Calculated properties

We ran scalar-relativistic MP2 on an isolated neutral N–Ag atom pair (lowest state found, E(AB) − E(A) − E(B)) (remark: not checked against measurements) and found that its interaction energy (0.45 Å apart) is 917.6 eV, its interaction energy (0.5 Å apart) is 681.9 eV, its interaction energy (0.6 Å apart) is 374.1 eV, its interaction energy (0.7 Å apart) is 208.5 eV, its interaction energy (0.8 Å apart) is 120.5 eV and its interaction energy (0.9 Å apart) is 71.98 eV.
When gaseous AlOCl⁻ (doublet, anion of: chlorooxoaluminium) is calculated with ωB97X-D3(BJ), the Hirshfeld charge on the Al atom is 0.10 e, the Hirshfeld charge on the O atom is -0.72 e, the Hirshfeld charge on the Cl atom is -0.38 e, the Hirshfeld spin population on the Al atom is 0.73, the Hirshfeld spin population on the O atom is 0.16 and the Hirshfeld spin population on the Cl atom is 0.11.
When C54 TiSi2(100) with a flat, clean surface (primitive surface cell, with a the shortest axis and c the longest) is calculated with r2SCAN (remark: not checked against measurements), the fraction of electrons reflected into another band is 0.36.
When the gas-phase dissociative ionization e⁻ + Ta(NEt)I3 → TaI3⁺ + NEt + 2 e⁻ is calculated with PBE0-D3(BJ)//ωB97X-D3(BJ) (remark: not checked against measurements), the thermochemical threshold energy at 0 K is 13.17 eV.
We ran PBEsol (partly with r2SCAN force constants) + T-matrix and Boltzmann transport on a carbon interstitial in rock-salt magnesium monoxide (neutral defect with 2 unpaired electrons, concentration 1 × 10²⁰ cm⁻³, T = 300 K, RTA) (remark: the same calculation in r2SCAN missed its lab check; leaves out scattering by the defect's spin or reorientation) and found that its phonon frequency (below which 50% of the heat is carried) is 5.7 THz and its phonon mean free path (below which 50% of the heat is carried) is 30 nm.
When bismuth replacing germanium in zinc-blende GeSi (No. 216) (ordered cell, defect charge +1) is calculated with HSE06 (partly with r2SCAN force constants) + T-matrix (remark: not checked against measurements; the real, disordered material conducts heat much less well), the resonant phonon-scattering frequency is 2.0 THz.
When subsurface H interstitial at the Si-terminated NiSi2(111) surface (adsorbate density 9.8 H nm⁻² (5/cell), lowest-energy position of the weakest-bound atom for depths from 2.58 to 5.16 Å, remaining adsorbates on the surface) is calculated with rev-vdW-DF2 (remark: this method missed its lab check on pure metals), the energy relative to H on the surface is 1.54 eV.
When an isolated neutral Ti–Ga atom pair (lowest-energy state found, separate α and β spatial orbitals) is calculated with scalar-relativistic LDA (remark: unlike r2SCAN's), the net number of unpaired spins (0.25 Å apart) is 1, the net number of unpaired spins (0.3 Å apart) is 1, the net number of unpaired spins (0.35 Å apart) is 1 and the net number of unpaired spins (1.8 Å apart) is 1.
We ran HSE06 on nitrogen substituting for oxygen in amorphous gallium zinc oxide with Ga:Zn = 1:2 (O site with Ga–O = 1.92 Å and Zn–O = 1.96, 1.99, 2.09 Å before defect formation) (remark: a learned potential made the glass; not checked against measurements, and a related check on crystals missed; one site in one model) and found that its transition level above valence band (+1/-1) is 1.16 eV.
When the reaction GeH4(g) + Cl* → H* + GeH3Cl(g) (exchange with a surface group; the two bonds swap partners) at a surface Si atom on chlorine-terminated Si(001)-2×1 surface, in-plane strain −1.5% (positive = tensile) (2.29 nm² supercell) is calculated with ωB97M-V//r2SCAN+rVV10 (remark: not checked against measurements; includes a rearrangement after desorption), the overall barrier (largest rise from any state to a later one, desorption included) is 1.76 eV.
We ran r2SCAN+rVV10 on OH-covered bixbyite-type In2O3(111) with 3.4 nm⁻² bridge-bonded OH, after one-for-one F-for-OH exchange of 2.3 OH nm⁻² (1.78 nm² supercell) and found that its shift of the vacuum level from the unmodified surface (against the potential deep in the slab) is 1.02 eV.
When silver at a substitutional site in diamond-cubic germanium (total magnetic moment 1 μB for q = -2 and 0 μB for q = -3) is calculated with DD-r2SCAN (remark: one charge would lose its carrier to a band; such values missed their lab check), the vertical emission energy if radiative (hole capture at charge -3) is 0.67 eV.